{"compound": "10% WSe2-alloyed MoSe2:Nb (N_Nb = 10^19.2 cm⁻³, T_growth = 1100 °C, anion share = 0.75)", "method": "VASP (PBEsol with hybrid band edges)", "acceptor level E_A [eV]": 0.146, "solid solubility as log10(atoms/cm³)": 20.77, "thermodynamic supersaturation [eV]": -0.943}
{"compound": "Be-doped GaAs (10^19.1 cm⁻³) grown at 700 °C with an anion share of 0.6", "method": "HSE (33% exact exchange) with PBEsol spin-orbit shift", "acceptor level E_A [eV]": 0.0205}
{"compound": "GeO2, doped with 10^15 cm⁻³ N, grown at 1100 °C with anion share 1", "method": "VASP (PBEsol with hybrid band edges)", "acceptor level E_A [eV]": 2.67}
{"compound": "CuInSe2:Li ([Li] = 10^18 cm⁻³, growth temperature 450 °C, anion share 1, Cu share 0.75)", "method": "Our DFT code (r2SCAN)", "acceptor level E_A [eV]": 0.0386}
{"compound": "Mg-doped cubic GaN (10^17.8 cm⁻³) grown at 1300 °C with an anion share of 1", "method": "HSE (33% exact exchange)", "acceptor level E_A [eV]": 0.351}
{"compound": "WSe2, doped with 10^20.65 cm⁻³ Nb, grown at 1100 °C with anion share 0.5", "method": "HSE06 with charged-cell correction", "acceptor level E_A [eV]": 0.139}
{"compound": "Cu2O, doped with 10^19.85 cm⁻³ Mg, grown at 835 °C with anion share 1", "method": "VASP (PBEsol)", "acceptor level E_A [eV]": 0.145}
{"compound": "Li-doped ZnO (10^18 cm⁻³) grown at 1100 °C with an anion share of 0.8", "method": "HSE with 33% exact exchange", "acceptor level E_A [eV]": 0.499}